The (11-20) surface of FeCo2Ni (R3m) (3.7 Å film) was studied in DFT-HSE06 (remark: doubtful: it includes the strain energy of another functional's geometry), where its surface energy per unit area equals 1.89 J/m².
Within DFT-HSE06, BaNiSnGe2 (I4mm) is found to have a density of states within about 0.4 eV of the Fermi energy of 0.320 states/eV per atom.
Within DFT (LDA), PtScZn (No. 189) is found to have a volume of 16.5 Å3/atom.
ordered ZrS1.75Se0.25 (No. 156) was studied in r2SCAN+D3(BJ), where its lattice parameter a equals 3.684 angstrom and its unit-cell parameter c equals 23.53 angstrom.
Ti substituting for In (TiIn) in wurtzite AsIn (1 in 18) was studied in DFT-HSE06 (remark: doubtful), where its total spin moment per cell equals 1 μ_B and its maximum site-projected spin moment equals 0.029 μ_B.
La substituting for Ba (LaBa) (site 2 of 2) in BaGaGe (No. 194) (1 in 12) was studied in DFT-HSE06, where its energy of substitution equals -0.61 eV.
Within HSE12s, GeNb2Ni2Si (No. 26) is found to have a calculated band gap of 0.00 eV.
Cu11Ga3 (No. 6) was studied in optB88-vdW, where its density of states within about 0.4 eV of the Fermi energy equals 0.289 states/eV per atom.
Within DFT (LDA), a neutral Ni vacancy defect (VNi) (next to 3 In, 5 Ni and 3 Sn) in In2Ni6SbSn (No. 187) (30-atom cell, from the pure elements) (remark: doubtful: it includes the strain energy of another functional's geometry) is found to have an energy of formation of 0.83 eV.
Within WC, Ca3La5 (No. 123) is found to have a density of states within about 0.4 eV of the Fermi energy of 1.487 states/eV per atom.
Bi2Cu2InO4Se2 (No. 139) was studied in vdW-DF3-opt1, where its density of states within about 0.4 eV of the Fermi energy equals 0.273 states/eV per atom.
Fe substituting for Mg in Mg2AgAlS4 (I-42m) (1 in 16) was studied in r2SCAN+rVV10, where its total spin moment per cell equals 4 μ_B and its maximum site-projected spin moment equals 3.415 μ_B.